Computed values

crystal  space group  system  theory  result
(001) facet of SnF$_4$  -  top Sn atom (originally bonded to 6 F) carrying 1 CH3COO (the surface has 1 F fewer), 1.65 nm² cell  r2SCAN+rVV10  Bader atomic charge of Sn 2.77 e; total ligand charge from Bader analysis -0.52 e; outward movement of the Sn atom 0.09 Å; shortest Sn-surface bond distance, d$_{min}$ 2.08 Å; remaining back-bond count of the Sn atom to the surface 4
Si2CN4  Aea2  Sn on C's site  r2SCAN meta-GGA  Bader charge on Sn for defect charge state q = +2 1.98 e; Bader charge on Sn for defect charge state q = 0 1.76 e; Bader charge on Sn for defect charge state q = -1 1.36 e; Bader charge on Sn for defect charge state q = -2 1.11 e